We ran r²SCAN on TaNbSi₂N₆ [#15] and found that its net magnetic moment μ is 0.00 μB per atom.

When OsSb₂O₆ [#15] is calculated with HSE06, the net magnetic moment μ is 0.00 μB per atom.

We ran r²SCAN on MgCoCu [#74] and found that its net magnetic moment μ is 0.00 μB per atom.

We ran r²SCAN on Li₅Cu₁₄Au₄As₂Cl₃ [#123] and found that its net magnetic moment μ is 0.00 μB per atom.

When Si₅B₂₄ [#1] is calculated with r2SCAN+rVV10, the net magnetic moment μ is 0.00 μB per atom.

We ran r²SCAN on TiRu₂O₆ [#113] and found that its net magnetic moment μ is 0.00 μB per atom.

We ran HSE06 on pyrochlore Cd₂Ru₂O₇ and found that its net magnetic moment μ is 0.00 μB per atom.

When Sc₂GaTiO₅ [#8] is calculated with r2SCAN+U (remark: the magnetic order is undecided), the net magnetic moment μ is 0.01 μB per atom.

When Au3AlO4 [Cccm] is calculated with r²SCAN, the net magnetic moment μ is 0.00 μB per atom.

We ran r²SCAN on MgTiN₂ [#166] and found that its net magnetic moment μ is 0.00 μB per atom.

We ran r²SCAN on Ta₁₂Mn₁₂C₅ [#44] (remark: the magnetic order is undecided) and found that its net magnetic moment μ is 0.38 μB per atom.

When RhNb₂O₇ [#127] is calculated with r2SCAN+rVV10 (remark: the magnetic order is undecided), the net magnetic moment μ is 0.00 μB per atom.

When Ru₂FeAl [#225] is calculated with r²SCAN, the net magnetic moment μ is 0.00 μB per atom.

We ran r²SCAN on Ru3B [P6322] and found that its net magnetic moment μ is 0.00 μB per atom.

When Tc₂Be₁₇ [#166] is calculated with r²SCAN, the net magnetic moment μ is 0.04 μB per atom.

We ran r²SCAN on Y₂Zn₂O₅ [#166] and found that its net magnetic moment μ is 0.00 μB per atom.